Mg2Zn3O5 (I-4m2), at 3 GPa by DFT-LDA -> volume per atom 11.3 Å³/atom
Y$_{4}$GaSi$_{3}$ (Cm) by MACE-MPA-0 (machine-learned potential) -> volume per atom 22.3 Å³/atom
NaIn$_{2}$GaI$_{4}$ (P2/m), uniaxially strained by +0.75% along [001] by r2SCAN meta-GGA -> volume per atom 38.7 Å³/atom
Cs$_{2}$TeCl$_{4}$I$_{2}$ (I4/mmm), external pressure of 4.5 GPa by PET-OMat-S (machine-learned potential) -> volume per atom 31.3 Å³/atom
Rb$_{2}$AuCuS$_{2}$ (C2/m) by PET-OMAD-S (machine-learned potential) -> volume per atom 31.1 Å³/atom
Fe2CoIr6 (P-31m), +1.5% biaxial strain in the (0001) plane by GGA-PBEsol -> volume per atom 13.4 Å³/atom
In2Ga2As3Sb (P3m1), at 0.5 GPa by r2SCAN+D3(BJ)-ATM -> volume per atom 26.6 Å³/atom
L12 PtPd$_{3}$, -1% (001) biaxial strain by PET-OMat-S (machine-learned potential) -> volume per atom 15.3 Å³/atom